orthorhombic palladium boride (Pd3B) in Pnma, Al at infinite dilution
functional: r2SCAN meta-GGA
remark: it replaces B; with a chemical potential of -0.56 eV for the replaced atom
heat of solution from its element: -1.20 eV